{"compound": "alpha-Al2O3", "space_group": "R-3c", "system": "Mo on Al's site, net spin 0 μB at charge -3 and 1 μB at charge -4, in a metastable form at charge -3", "method": "DD-r²SCAN", "remark": "a lower electronic state was found; an unsure charge correction; such values missed their lab check", "emission width at 0 K (electron capture at charge -3) [eV]": 0.71, "emission width at 0 K (hole capture at charge -4) [eV]": 0.70}
{"compound": "zinc-blende SiC", "system": "point defect O_C, net spin 0 μB at charge +2 and 1 μB at charge +1", "method": "DD-r²SCAN", "remark": "such values missed their lab check", "emission width at 0 K (electron capture at charge +2) [eV]": 0.27, "emission width at 0 K (hole capture at charge +1) [eV]": 0.27}
{"compound": "diamond cubic Si", "space_group": "Fd-3m", "system": "Sb on Si's site next to Te on Si's site, net spin 0 μB at charge +1 and 1 μB at charge 0", "method": "DFT (r2SCAN)", "remark": "it has rearranged away from the named sites; depends on the cell's size; such values missed their lab check", "emission width at 0 K (hole capture at charge 0) [eV]": 0.06}
{"compound": "ferroelectric orthorhombic HfO2", "system": "point defect W_Hf, net spin 1 μB at charge -5 and 0 μB at charge -6", "method": "HISS", "remark": "one charge is never the lowest (negative U); the same atoms are lower as another defect; an unsure charge correction; such values missed their lab check", "emission width at 0 K (hole capture at charge -6) [eV]": 0.42}
{"compound": "HfZrO4", "space_group": "Pc", "system": "V_O-Ga_Hf associate, on the O site with 2 Hf + 1 Zr neighbours at a mean 2.11 Å, net spin 1 μB at charge -2 and 0 μB at charge -3", "method": "HISS", "remark": "it has rearranged away from the named sites; the host also self-traps holes; such values missed their lab check", "emission width at 0 K (hole capture at charge -3) [eV]": 0.46}
{"compound": "wurtzite GaN", "space_group": "P6_3mc", "system": "V_Ga-Ca_Ga associate, net spin 0 μB at charge 0 and 1 μB at charge -1", "method": "DD-r²SCAN", "remark": "a lower electronic state was found; such values missed their lab check", "emission width at 0 K (electron capture at charge 0) [eV]": 0.51, "emission width at 0 K (hole capture at charge -1) [eV]": 0.48}